Simulation summary

## Rh(001) on CaZrO3(001) (orthorhombic perovskite structure)
r2SCAN+rVV10 with HSE06 band edges results
electron injection barrier: 2.20 eV

## monolayer TiS3/Ni(111)
r2SCAN+rVV10 with HSE06 band edges results
remark: the sheet didn't stay whole; this method failed a lab check: a barrier's change between two contacts, against spectra
electron injection barrier: 0.198 eV
hole injection barrier: 0.917 eV

## film of ScPt on diamond(100)
r2SCAN with HSE06 band edges results
remark: this method failed its lab check
electron injection barrier: 4.28 eV
hole injection barrier: 1.02 eV

## film of Ir2Si on AlN(000-1)
r2SCAN with HSE06 band edges results
remark: this method failed its lab check
electron injection barrier: 2.08 eV
hole injection barrier: 3.53 eV